First-principles data

* wurtzite GaN [P63mc], Mn on Ga's site next to P on N's site, charge 0, spin 2, about C3v symmetry, nucleus: Ga with 3 N at 1.93 to 1.94 Å and 1 P at 2.24 Å, 3.74 Å from the atom with the most spin, mean of 3 alike: r²SCAN on HSE06 geometries (remark: the isotropic part lacks core polarization; in a test radical the isotropic part was over 25% off the all-electron value) isotropic ⁶⁹Ga hyperfine coupling a 15.4 MHz, axial ⁶⁹Ga hyperfine coupling b (A∥ = a + 2b) 1.45 MHz